Simulation summary

Formula	Space group	System	Theory	Remark	Result
α-Al2O3	R-3c	C on Al's site next to Y on Al's site, charge 0, spin 1/2, about C1 symmetry, nucleus: Al with 6 O at 1.78 to 2.18 Å, 3.16 Å from the atom with the most spin, mean of 2 alike	PBEsol on HSE06 geometries	the sign means little, as η is near 1	e²qQ/h of ²⁷Al -8.12 MHz
wurtzite AlN	P63mc	C on N's site next to Y on Al's site, charge 0, spin 1/2, about C3v symmetry, nucleus: Al with 4 N at 1.88 to 1.89 Å, 4.19 Å from the atom with the most spin, mean of 6 alike	r2SCAN on HSE06 geometries	-	e²qQ/h of ²⁷Al 1.16 MHz; Voronoi spin population of the atom 0.002 electrons